layer of (100)-oriented o-Hf0.5Zr0.5O2 with an amorphous SiO2 underlayer, O vacancy with added 2 F (charge 0; at the interface; nearest its centre are F at 1.0 Å, Hf at 1.6 Å and F at 1.7 Å) in a stack by PBEsol on HSE06 geometries (remark: atoms' shifts narrowly missed their lab check; one small model of the interface; the alloy is an ordered stand-in) → initial-state Zr 3d binding-energy shift caused by the defect (one atom 3.0 Å from the defect's centre) 0.06 eV, initial-state O 1s binding-energy shift caused by the defect (mean over 2 atoms 3.1 Å from the defect's centre) -0.23 eV, initial-state Si 2p binding-energy shift caused by the defect (one atom 3.2 Å from the defect's centre) -0.06 eV, initial-state O 1s binding-energy shift caused by the defect (one atom 3.3 Å from the defect's centre) -0.09 eV, initial-state O 1s binding-energy shift caused by the defect (one atom 3.4 Å from the defect's centre, the lower in value of 2 sorts there) -0.37 eV, initial-state O 1s binding-energy shift caused by the defect (one atom 3.4 Å from the defect's centre, the higher in value of 2 sorts there) -0.18 eV